Simulation summary

Ba3SrSb4H4 (P1)
functional: DFT (PBEsol)
average distance from Sr to its 2 nearest neighbors: 3.011 Å

Zr5C3Sn2 (P-1), neutral point defect V_{Zr} (site 3 of 3), 30-atom simulation cell
functional: hybrid DFT (HSE06)
average DOS within approximately ±0.4 eV of the Fermi level: 0.270 states/eV per atom

Ga8AsSb7 (Amm2), neutral point defect V_{Sb} (site 2 of 4), supercell size: 32 atoms, reference: pure elements
functional: PBEsol+D3(BJ)
remark: doubtful: it includes the strain energy of another functional's geometry
E_f: 2.9 eV

Zr5CoPb3 (P63/mcm), point defect Cu_{Co}, substitution level 1/4
functional: DFT-LDA
remark: doubtful: it includes the strain energy of another functional's geometry
energy of substitution: 0.1 eV

RuRhPt2Al4 (P4mm), Au substituting for Ru, 1 in 4
functional: HSEsol
average DOS within approximately ±0.4 eV of the Fermi level: 0.260 states/eV per atom

(001)-oriented CoNi2 surface (Immm), thickness t = 3.7 Å
functional: PBEsol+DMFT
computed Eg: 0.0 eV

VMnAl2 (F-43m)
functional: SevenNet-0 (machine-learned potential)
elastic stiffness constant C11: 152.6 GPa
elastic stiffness constant C12: 131.3 GPa
elastic stiffness constant C44: -39.59 GPa

(10-10)-oriented Al2GaB3N6 surface (P31m), thickness t = 12.8 Å
functional: DFT (r2SCAN)
E_surf: 0.9 J/m^2

MoRu2Ni, slab model of the (100) surface, t_film ≈ 8 Å, surface ∥ parent {11-20}_hex
functional: HSEsol
electron work function: 4.5 eV

Ca3YZr2N6 (C2/m), (010) surface, 10.0 Å film
functional: DFT (r2SCAN)
electron work function: 3.9 eV

(100)-oriented CaPdAuGa2 surface (P4/nmm), thickness t = 6.3 Å
functional: DFT (PBEsol)
remark: doubtful
average DOS within approximately ±0.2 eV of the Fermi level: 0.527 states/eV per atom

Ge2Sb4SeTe7 (Pm), point defect I_{Te} (site 2 of 7), substitution level 1/14
functional: mBEEF
remark: doubtful: it includes the strain energy of another functional's geometry
energy of substitution: 0.4 eV